[r²SCAN] interfacial S at coincident Cu(111)/Ru(0001), most stable site, one solute atom per 0.72 nm², matched at 13:12 surface cells, rotated by 16.1°, Ru strained by -2.7% and -2.7% (remark: an idealized interface, with no sites tried inside the Ru): shortest S-Cu distance from the solute = 2.26 Å, shortest S-Ru distance from the solute = 2.29 Å, Bader charge of the S solute = -0.67 e, Voronoi volume of the S solute = 12.5 Å³
[r²SCAN] S solute atom in the Σ9 (221)/[1-10] symmetric tilt GB of face-centred cubic Cu, optimal segregation site, A = 0.77 nm² per solute atom: shortest S-Cu distance from the solute = 2.34 Å, Bader charge of the S solute = -0.80 e, Voronoi volume of the S solute = 11.9 Å³
[r²SCAN] substitutional S on the Al sublattice at the (211) twin boundary in θ-CuAl2, optimal segregation site, A = 0.74 nm² per solute atom: shortest S-Cu distance from the solute = 2.34 Å, shortest S-Al distance from the solute = 2.37 Å, Voronoi volume of the S solute = 16.0 Å³